Computed values

We ran PBEsol ΔSCF on r2SCAN+rVV10 geometries on a Ga atom (in C2H6Ga; bonded to 2 C, and to 2 O of the surface) of the adsorbed product of the step O-H* + GaMe3 → O-GaMe2* + CH4 on hydroxyl-terminated beta-Ga2O3 (010) surface carrying 5.8 OH/nm² at terminal sites and 5.8 OH/nm² at bridging sites (coverage 0.73 per nm²) (remark: its lab check passed, but had no case like this; its calibration, in a metal, may not carry over; the product may have lower forms) and found that its core-level Ga 2p3/2 binding energy (from the vacuum level of the adsorbate-free surface, calibrated to one measured line) is 1122.03 eV.